Calculated properties

| compound | space group | case | theory | phonon contribution to the electrical resistivity at room temperature [uOhm cm] | r2SCAN electron mean free path at room temperature, including any spin-orbit correction [nm] |
|---|---|---|---|---|---|
| Sc3B4S | P-6m2, hexagonal | spin-orbit: if heavy | phonons alone in r²SCAN, at 300 K | 16.62 | 9.8 |
| Sc8C3S5 | R-3m | spin-orbit: if heavy | phonons alone in r²SCAN, at 300 K | 22.57 | 10.6 |